Calculated properties

HSE06 hybrid DFT predicts that the (0001) surface of Fe3Ir (R-3m) (4.3 Å film) has a work function φ of 3.88 eV.
r²SCAN+rVV10 gives tetragonal La5NS4 (1 1 0) (No. 139) (slab thickness = 11.5 Å) a work function φ of 1.91 eV.
HSE06 hybrid DFT predicts that the (11-20) surface of Nb4GaC2P (P-6m2) (8.0 Å film) has a work function φ of 3.73 eV.
r2SCAN meta-GGA predicts that monoclinic In6Ga2Bi (1 1 0) (No. 12) (slab thickness = 8.5 Å) has a work function φ of 3.80 eV.
GGA-PBEsol gives the (100) surface of Au4In (I4/m) (6.6 Å film) a work function φ of 4.77 eV.
r²SCAN+D3(BJ) predicts that the (110) surface of CaSc4Ga5 (P4/mmm) (7.1 Å film) has a work function φ of 3.85 eV.
WC predicts that rutile vanadium(IV) oxide (1 0 1) (slab thickness = 9.5 Å) has a work function φ of 4.84 eV. Measurements on VO2 (P21/c) find a work function of 4.81 eV.
HSE06 hybrid DFT predicts that a (10-11) thin film of Pt2PdIn4 (about 7 Å thick, orientation given in the ordered crystal's axes, with aluminum in place of the outermost indium) has a work function φ of 4.43 eV.
HSE06 hybrid DFT predicts that a (110) thin film of YAg2In (around 10 Å in thickness) has a work function φ of 3.80 eV.
GGA-PBEsol predicts that orthorhombic CoCuInBi (1 1 0) (No. 26) (slab thickness = 9.7 Å) has a work function φ of 4.14 eV.
MS-PBEl gives tetragonal Al2SiSe (1 1 0) (No. 122) (slab thickness = 6.0 Å) a work function φ of 4.96 eV.
N12 gives C14 Laves phase BaMg2 (10-10) (slab thickness = 11.3 Å) a work function φ of 2.15 eV.
HISS predicts that orthorhombic NiAgIn2 (0 1 0) (No. 44) (slab thickness = 6.5 Å) (remark: doubtful: the cell's symmetry or starting geometry may have kept it from a lower structure) has a work function φ of 4.27 eV.
GGA-PBEsol gives cubic NbSi (0 0 1) (No. 198) (slab thickness = 7.5 Å) a work function φ of 4.07 eV.
GGA-PBEsol predicts that monoclinic Sc6SiSe3S2 (0 1 0) (No. 12) (slab thickness = 16.8 Å) has a work function φ of 3.03 eV.
MVS predicts that a (11-20) film of YNi2Ga (about 12 Å thick (on the ordered crystal's own axes), with Sn for the outermost Ga) has a work function φ of 4.40 eV.
TASK gives cubic TaNbWRu (1 1 0) (No. 216) (slab thickness = 4.5 Å) a work function φ of 4.05 eV.
r²SCAN+SOC predicts that the (111) surface of Ti3Te (Pm-3m) (9.4 Å film) has a work function φ of 3.84 eV.
HISS gives tetragonal Hf2PdAu3 (1 1 0) (No. 99) (slab thickness = 9.9 Å) a work function φ of 4.70 eV.
GGA-PBEsol gives triclinic Ni8SnAs2 (0 0 1) (No. 2) (slab thickness = 6.0 Å) a work function φ of 4.86 eV.
GGA-PBEsol gives orthorhombic InTeS (1 0 0) (No. 63) (slab thickness = 7.8 Å) a work function φ of 5.13 eV.
GGA-PBEsol predicts that a (110) thin film of NbRuRhAl (roughly 8 Å in thickness, outermost Al sites occupied by Ti) has a work function φ of 4.63 eV.
HSE12s gives hexagonal ruthenium monoboride (10-10) (No. 194) (slab thickness = 12.3 Å) a work function φ of 5.14 eV.
r²SCAN+SOC predicts that the (10-10) surface of LuRhSn (P-62m) (19.5 Å film) has a work function φ of 3.87 eV.
r2SCAN meta-GGA gives the (11-20) surface of W6Ag (R-3) (11.9 Å film) a work function φ of 4.54 eV.
r²SCAN+D3(BJ) gives a two-dimensional crystal of Ta2WMo2S10 a work function φ of 5.96 eV.
GGA-PBEsol gives rhombohedral Sr2AuAl (11-20) (No. 160) (slab thickness = 9.0 Å) a work function φ of 3.02 eV.
vdW-DF3-opt1 predicts that the (101) surface of Zr2TiZn3 (P4/mmm) (9.2 Å film) has a work function φ of 4.04 eV.
HSE06 hybrid DFT gives rhombohedral Mg2Hf2Pt3 (10-11) (No. 166) (slab thickness = 3.9 Å) (remark: doubtful) a work function φ of 3.06 eV.
vdW-DF3-opt2 predicts that a (100) film of BaMg2Ge2 (about 9 Å thick, with Zn for the outermost Mg) has a work function φ of 3.66 eV.
BEEF-vdW gives tetragonal Zr5TaZn4 (1 1 0) (No. 123) (slab thickness = 4.7 Å) a work function φ of 3.86 eV.
TASK predicts that cubic BaAgSi (0 0 1) (No. 198) (slab thickness = 6.8 Å) has a work function φ of 3.00 eV.